Simulation summary

When a lutetium dopant on a molybdenum site (site 1 of 2) in beta′-MoO3 (1 in 8) is calculated with r2SCAN+rVV10, the M_tot per cell is 3 μB and the largest atomic spin magnetic moment is 0.860 μB.
We ran AM05 on a lead dopant on a vanadium site in vanadium niobium oxide VNbO4 [C2/c, no. 15] (1 in 4) and found that its M_tot per cell is 5 μB and its largest atomic spin magnetic moment is 1.722 μB.